First-principles data

r²SCAN on r²SCAN+rVV10 geometries run on CaMgSi2O6 glass, reaction Ca-O + NH3 → Ca-NH2 + H-O of one molecule with one Ca-O bond, at one 2.44 Å bond picked as typical, with the attacked Ca bonded to 5 O, and the leaving O to 1 Si, 1 Mg and 2 Ca at angles of 90°, 95° and 123° to the bond (remark: barely checked against measurements; a learned potential made the glass; other bonds change too; probably about 0.2 eV too low, to judge by coupled cluster on molecules; the search is unsure in glasses with a metal; a higher saddle may lie on the way) finished: transition-state energy relative to the gas-phase molecule and pristine glass = 2.44 eV, energy barrier relative to the most stable pre-reaction complex at the bond = 1.87 eV